amorphous SiO2 surface bearing 4.1 OH groups per nm², trichloro(cyclopentadienyl)hafnium adsorbed, 1.45 nm² periodic slab model | ωB97M-V//r²SCAN+rVV10 (remark: not checked against measurements; one patch of a glass that a learned potential made; the slab has a lower form) | adsorption energy for molecular (undissociated) adsorption, negative if favorable: -1.29 eV
amorphous HfO2 surface bearing 6.7 OH groups per nm², tetrakis(tert-butoxo)hafnium adsorbed on a full inhibitor layer of acetic acid (bound by AcOH + OH* → C2H3O2* + H2O; 6.7 per nm²), less one molecule per cell,, 1.19 nm² periodic slab model | ωB97M-V//r²SCAN+rVV10 (remark: not checked against measurements; crowded by its periodic images; includes a rearrangement of the surface; one patch of a glass that a learned potential made) | adsorption energy for molecular (undissociated) adsorption, negative if favorable: -1.38 eV
amorphous Si3N4 with 4.3 NH2 and 4.3 NH per nm², tricarbonyl(trimethylenemethane)ruthenium adsorbed on a full inhibitor layer of HCOOH (bound by HCOOH + NH2* → CHO2* + NH3; 4.3 per nm²), 1.16 nm² cell | HSE06-D3(BJ)//r²SCAN+rVV10 (remark: not checked against measurements; one patch of a glass that a learned potential made; the slab has a lower form) | adsorption energy for molecular (undissociated) adsorption, negative if favorable: -0.65 eV
clean tungsten (110) surface, Mo(C6H6)2 adsorbed on a full inhibitor layer of acetic acid (bound by AcOH → C2H3O2* + ½ H2; 7.4 per nm²), 1.48 nm² periodic slab model | rev-vdW-DF2//r²SCAN+rVV10 (remark: not checked against measurements; a structure isn't fully relaxed) | adsorption energy for molecular (undissociated) adsorption, negative if favorable: -0.36 eV
clean ruthenium (0001) surface, HfCl4 adsorbed on a full inhibitor layer of diethyl sulfide (bound by Et2S → C2H5S* + C2H5*; 2.5 per nm²), 1.57 nm² periodic slab model | optB88-vdW//r²SCAN+rVV10 (remark: not checked against measurements; the inhibitors move aside, over an unknown barrier) | adsorption energy for molecular (undissociated) adsorption, negative if favorable: -1.57 eV